Sr2CN2ClBr [No. 8], Ga substitutional on C (Ga(C)), 25% Ga doping by r²SCAN => net μ_spin per cell 1 μB, maximum site-projected spin moment 0.481 μB
Ba3Fe2BiO9 [No. 164], neutral Bi antisite on the Fe site (Bi(Fe)), 30-atom supercell by HSEsol => net μ_spin per cell 13.06 μB, maximum site-projected spin moment 4.087 μB
MgZn2S3 [Pmn21], Sb substituting for S (next to 1 Mg and 3 Zn), 1 in 12 by HSE06 (remark: doubtful) => net μ_spin per cell 0.500 μB, maximum site-projected spin moment 0.235 μB
tetragonal strontium titanate [No. 140], F substitutional on O (F(O)) (6-fold site), substituted fraction x = 1/24 by SOGGA (remark: doubtful) => net μ_spin per cell 0.439 μB, maximum site-projected spin moment 0.071 μB
KVCl6 [F-43m], Mo substituting for V, 1 in 4 by LDA => net μ_spin per cell 0.919 μB, maximum site-projected spin moment 0.335 μB
CaRu2O6 [No. 162], neutral Ca antisite on the Ru site (Ca(Ru)), 27-atom supercell by HISS => net μ_spin per cell 0.000 μB, maximum site-projected spin moment 1.884 μB
Al7P3As4 [No. 160], neutral Al vacancy (V(Al)) (site 1 of 7), 56-atom supercell by r²SCAN (remark: doubtful: the moment doesn't fit the electron count, so bands are partly filled on this k-mesh) => net μ_spin per cell 1.222 μB, maximum site-projected spin moment 0.388 μB
BeZn2STe2 [P63mc], Cl substituting for S, 1 in 8 by r²SCAN (remark: doubtful: the moment doesn't fit the electron count, so bands are partly filled on this k-mesh) => net μ_spin per cell 0.556 μB, maximum site-projected spin moment 0.031 μB
KAs4O6Br [P6/mmm], neutral As vacancy, 36-atom cell by r²SCAN (remark: doubtful) => net μ_spin per cell 1 μB
ZrGe2N4 [No. 160], In substitutional on Ge (In(Ge)) (3-fold site), substituted fraction x = 1/8 by GGA-PBEsol (remark: doubtful: the moment doesn't fit the electron count, so bands are partly filled on this k-mesh) => net μ_spin per cell 0.597 μB, maximum site-projected spin moment 0.050 μB
ordered Ga0.25Al0.75N [No. 115], neutral Al vacancy (V(Al)) (site 2 of 2), 32-atom supercell by r²SCAN+rVV10 => net μ_spin per cell 1 μB, maximum site-projected spin moment 0.391 μB
BeCdZn2S4 [No. 8], neutral Be vacancy (V(Be)) (site 2 of 2), 32-atom supercell by r²SCAN => net μ_spin per cell 1.999 μB, maximum site-projected spin moment 0.371 μB
Cs2K2HgSb2 [No. 166], Tl substitutional on Hg (Tl(Hg)), substituted fraction x = 1/4 by r²SCAN+D3(BJ) => net μ_spin per cell 0.926 μB, maximum site-projected spin moment 0.088 μB
Na4TlI5 [No. 71], Cd substitutional on Na (Cd(Na)) (site 1 of 2), substituted fraction x = 1/12 by r²SCAN+rVV10 => net μ_spin per cell 1 μB, maximum site-projected spin moment 0.466 μB
wurtz-stannite Cu2FeSiS4, Ge substitutional on Si (Ge(Si)), substituted fraction x = 1/4 by GGA-PBEsol => net μ_spin per cell 16 μB, maximum site-projected spin moment 3.018 μB
Ga4Al3N5P2 [No. 8], Hg substitutional on Ga (Hg(Ga)) (site 3 of 4), substituted fraction x = 1/8 by r²SCAN (remark: doubtful) => net μ_spin per cell 0.375 μB, maximum site-projected spin moment 0.061 μB
ε-Fe5Al8, Au substitutional on Al (Au(Al)) (12-fold site), substituted fraction x = 1/16 by WC (remark: doubtful) => net μ_spin per cell 15.14 μB
ordered MoS0.5Se1.5 [No. 25], Fe substitutional on Mo (Fe(Mo)) (site 3 of 4), substituted fraction x = 1/8 by LDA => net μ_spin per cell 2 μB, maximum site-projected spin moment 1.836 μB
chalcopyrite CuGaTe2 [I-42d], Ru substituting for Cu, 1 in 10 by GGA-PBEsol (remark: doubtful: the moment doesn't fit the electron count, so bands are partly filled on this k-mesh) => net μ_spin per cell 2.185 μB, maximum site-projected spin moment 1.024 μB
luzonite Cu3AsS4, Mn substitutional on Cu (Mn(Cu)) (site 1 of 2), substituted fraction x = 1/12 by HSE06 => net μ_spin per cell 4.221 μB, maximum site-projected spin moment 4.323 μB
Mg2CoWO6 [No. 146], neutral Li interstitial defect (Li(i)), 40-atom supercell by r²SCAN => net μ_spin per cell 11 μB, maximum site-projected spin moment 2.562 μB
hexagonal Mn3Sn [P63/mmc], Li substituting for Sn, 1 in 6 by GGA-PBEsol (remark: doubtful) => net μ_spin per cell 28.39 μB
VNCl4 [No. 2], C substitutional on N (C(N)), substituted fraction x = 1/6 by rVV10 => net μ_spin per cell 1 μB
BeO (beryllium oxide) [No. 136], Pt substitutional on Be (Pt(Be)), substituted fraction x = 1/32 by LDA => net μ_spin per cell 1.999 μB, maximum site-projected spin moment 1.185 μB
Al2O3 [Pbcn], P substituting for O (site 1 of 2), 1 in 24 by GGA-PBEsol => net μ_spin per cell 1 μB, maximum site-projected spin moment 0.342 μB
RuSeTe [P213], neutral Ru-on-Te antisite, 24-atom cell by r²SCAN => net μ_spin per cell 2 μB, maximum site-projected spin moment 1.242 μB
LiLa2FeO6 [No. 148], Bi substitutional on Fe (Bi(Fe)), substituted fraction x = 1/4 by GGA-PBEsol (remark: not the ground state) => net μ_spin per cell 9 μB, maximum site-projected spin moment 2.234 μB
YCuO3 [No. 62], neutral O self-interstitial (O(i)), 40-atom supercell by r²SCAN+D3(BJ) => net μ_spin per cell 0.000 μB, maximum site-projected spin moment 0.456 μB
Pd3In [Pm-3m], Ru substituting for In, 1 in 8 by GGA-PBEsol (remark: doubtful) => net μ_spin per cell 1.92 μB
Ca3Al2O6 (tricalcium aluminate) [No. 139], P substitutional on O (P(O)) (next to 1 Al), substituted fraction x = 1/30 by r²SCAN => net μ_spin per cell 1 μB, maximum site-projected spin moment 0.398 μB
Cs2NaAsBr6 [No. 225], neutral H interstitial defect (H(i)), 30-atom supercell by BEEF-vdW => net μ_spin per cell 1 μB, maximum site-projected spin moment 0.176 μB
InCrO3 [No. 148], neutral In antisite on the Cr site (In(Cr)), 40-atom supercell by r²SCAN => net μ_spin per cell 21 μB, maximum site-projected spin moment 2.595 μB